Computed values

Task: estimate the r²SCAN+rVV10 result for Ag₂GaNbO₂(AsO₄)₂ (space group Pna2₁) (temperature: 300).
Answer: proportion of heat-carrying phonon scattering due to four-phonon interactions in an r2SCAN BTE calculation at 300 K 20.1 % and mean free path above which phonons carry half of the heat at 300 K (Boltzmann transport, r²SCAN) 0.9 nm

Task: estimate the r2SCAN meta-GGA result for Cu₅MgGe₂O₈ (space group C2/m) (temperature: 300).
Answer: proportion of heat-carrying phonon scattering due to four-phonon interactions in an r2SCAN BTE calculation at 300 K 10.0 % and mean free path above which phonons carry half of the heat at 300 K (Boltzmann transport, r²SCAN) 87.5 nm

Q: What does r2SCAN meta-GGA give for TlAuGeTe₃ (space group P4/mcc) (temperature: 300)?
A: The proportion of heat-carrying phonon scattering due to four-phonon interactions in an r2SCAN BTE calculation at 300 K is 15.1 % and the mean free path above which phonons carry half of the heat at 300 K (Boltzmann transport, r²SCAN) is 11.0 nm.

Q: What does r2SCAN meta-GGA give for Cu₉Be₄AuSi₄B₂S₂₀ (space group I-4) (temperature: 300)?
A: The proportion of heat-carrying phonon scattering due to four-phonon interactions in an r2SCAN BTE calculation at 300 K is 14.8 % and the mean free path above which phonons carry half of the heat at 300 K (Boltzmann transport, r²SCAN) is 16.9 nm.

Q: What does r2SCAN meta-GGA give for Zn4B6O12Se (space group I-43m)?
A: The proportion of heat-carrying phonon scattering due to four-phonon interactions in an r2SCAN BTE calculation at 300 K is 5.2 %.

Q: What does r2SCAN meta-GGA give for Be3CoS4 (space group Pmn21) (temperature: 300)?
A: The proportion of heat-carrying phonon scattering due to four-phonon interactions in an r2SCAN BTE calculation at 300 K is 4.4 % and the mean free path above which phonons carry half of the heat at 300 K (Boltzmann transport, r²SCAN) is 214.0 nm.

Task: estimate the r²SCAN+rVV10 result for TlGeTe₂ (space group P2₁/c) (temperature: 300).
Answer: proportion of heat-carrying phonon scattering due to four-phonon interactions in an r2SCAN BTE calculation at 300 K 23.7 % and mean free path above which phonons carry half of the heat at 300 K (Boltzmann transport, r²SCAN) 8.0 nm

Task: estimate the r2SCAN meta-GGA result for Zn₄CoS₅ (space group I-4) (temperature: 300).
Answer: proportion of heat-carrying phonon scattering due to four-phonon interactions in an r2SCAN BTE calculation at 300 K 20.0 % and mean free path above which phonons carry half of the heat at 300 K (Boltzmann transport, r²SCAN) 388.6 nm

Task: estimate the r2SCAN meta-GGA result for CaOs2O6 (space group P42/mnm) (temperature: 300, grain: 50).
Answer: proportion of heat-carrying phonon scattering due to four-phonon interactions in an r2SCAN BTE calculation at 300 K 2.8 %, mean free path above which phonons carry half of the heat at 300 K (Boltzmann transport, r²SCAN) 69.8 nm and κ_L/κ_L,bulk for a grain size of 50 nm (r2SCAN, 300 K) 44 %

Q: What does r2SCAN meta-GGA give for MgCrIrS4 (space group Imma) (temperature: 300)?
A: The proportion of heat-carrying phonon scattering due to four-phonon interactions in an r2SCAN BTE calculation at 300 K is 3.4 % and the mean free path above which phonons carry half of the heat at 300 K (Boltzmann transport, r²SCAN) is 182.2 nm.

Task: estimate the r2SCAN meta-GGA result for Cd₄Mn₈Se₃S₉ (space group P-4m2) (temperature: 300).
Answer: proportion of heat-carrying phonon scattering due to four-phonon interactions in an r2SCAN BTE calculation at 300 K 23.0 % and mean free path above which phonons carry half of the heat at 300 K (Boltzmann transport, r²SCAN) 40.1 nm

Q: What does r²SCAN+rVV10 give for Rb2Mn3S4 (space group Ibam) (temperature: 300)?
A: The proportion of heat-carrying phonon scattering due to four-phonon interactions in an r2SCAN BTE calculation at 300 K is 14.0 % and the mean free path above which phonons carry half of the heat at 300 K (Boltzmann transport, r²SCAN) is 16.9 nm.

Q: What does r2SCAN meta-GGA give for ZrCuSiAs-type LaMnAsO (space group P4/nmm) (temperature: 300)?
A: The proportion of heat-carrying phonon scattering due to four-phonon interactions in an r2SCAN BTE calculation at 300 K is 6.0 % and the mean free path above which phonons carry half of the heat at 300 K (Boltzmann transport, r²SCAN) is 40.2 nm.

Task: estimate the r2SCAN meta-GGA result for ZnTcO3 (space group R3c) (temperature: 300).
Answer: proportion of heat-carrying phonon scattering due to four-phonon interactions in an r2SCAN BTE calculation at 300 K 32.7 % and mean free path above which phonons carry half of the heat at 300 K (Boltzmann transport, r²SCAN) 6.9 nm

Q: What does r2SCAN meta-GGA give for GaV(BO₃)₂ (space group R-3) (temperature: 300)?
A: The proportion of heat-carrying phonon scattering due to four-phonon interactions in an r2SCAN BTE calculation at 300 K is 2.8 % and the mean free path above which phonons carry half of the heat at 300 K (Boltzmann transport, r²SCAN) is 47.6 nm.

Task: estimate the r2SCAN meta-GGA result for LiVS₂ (space group R3m) (temperature: 300).
Answer: proportion of heat-carrying phonon scattering due to four-phonon interactions in an r2SCAN BTE calculation at 300 K 12.0 % and mean free path above which phonons carry half of the heat at 300 K (Boltzmann transport, r²SCAN) 19.9 nm